Ta₄₉As₆Se₁₇ (No. 25) was studied in r²SCAN+rVV10, where its net moment equals 0.0 μB per atom.
indium monobismuthide (No. 129) was studied in r²SCAN+rVV10, where its net moment equals 0.0 μB per atom.
La3RuSbSiO2Br (P4/nmm) was studied in r²SCAN+rVV10, where its energy of formation equals -2.4 eV per atom.
ZnGaSbTe (Pmn21) was studied in DD-r²SCANH with spin-orbit coupling, where its computed band gap equals 1.3 eV.
Within r2SCAN, Co₆Zn₂CN (No. 123) (remark: the magnetic order is undecided) is found to have a largest atomic moment of 1.17 μB, a magnetisation of 0.73 T, a size of the spin polarisation at Fermi level of 52 % and a lead of parallel spins over the best other order of 0.0 meV per magnetic atom.
Within r²SCAN+rVV10, Cs₂AgBiSe₃ (No. 198) is found to have a density of 5.39 g/cm³, an energy above competing phases of 64 meV/atom and a cohesive energy of 3.02 eV/atom.
Within evGW0, Cs₄NaSnWO₃F₉ (No. 11) is found to have a computed band gap of 7.3 eV.
SiTe2 (I-42d) was studied in r²SCAN+rVV10, where its net moment equals 0.0 μB per atom.
Ag₁₆Cd₇PdGe₈S₃₂ (No. 1) was studied in r²SCANh, where its energy of formation equals -0.4 eV per atom.
Within r²SCAN+rVV10, a (0001)-oriented surface of La₅Ge₃ (No. 193) is found to have a surface energy of 0.9 J/m².
Ca3In4O9 (C2/m) was studied in r²SCAN+rVV10, where its bulk modulus equals 150 GPa.
Within r²SCAN+rVV10, InNb₃O₈ (No. 2) is found to have a net moment of 0.0 μB per atom.
Within r2SCAN, an O interstitial in Zr₅Ge₄ (No. 193) is found to have a binding energy of one added O atom of 2.31 eV, a volume that one added O atom takes up of 10.8 Å³ and a change of the cell's net moment with one O atom added of 0.00 μB.
Within G0W0 from r²SCAN, with the vacuum from r²SCAN, a (111)-oriented surface of Y₃ScO₆ (No. 206) is found to have an ionisation energy by G0W0 at the most stable face of 7.43 eV and an electron affinity by G0W0 at the most stable face of 1.49 eV.
The (21-32) surface of Mg3Pt5B (P63/mcm) was studied in r2SCAN (remark: perhaps lowered by a distortion), where its surface energy equals 1.1 J/m².
Within r2SCAN, Ag₁₅Cd₄O₂₀ (No. 83) is found to have a density of 7.91 g/cm³, an energy above competing phases of 100 meV/atom, a cohesive energy of 2.95 eV/atom and a states at Fermi level of 0.38 per eV per atom.